ωB97M-V/SMD//B3LYP-D4 gives Ge-O bond breaking by OH⁻(aq) in GeO2 modeled as a Ge(OH)3-OGe(OH)3 cluster (2 further explicit waters, etchant at 1 mol/L, associative path) (remark: this method missed its lab check) a ΔE_elec of the reactant complex vs. separated reactants of -110.6 kJ/mol, an electronic energy of the first transition structure (Ge–O formation accompanied by H transfer) measured from the reactants at infinite separation of -93.4 kJ/mol, an electronic energy of the adduct intermediate relative to the separated reactants of -128.7 kJ/mol, a TS2 electronic energy (Ge-O bond breaks, vs. free reactants) of -91.0 kJ/mol and a product complex (PC) electronic energy relative to infinitely separated reactants of -110.4 kJ/mol.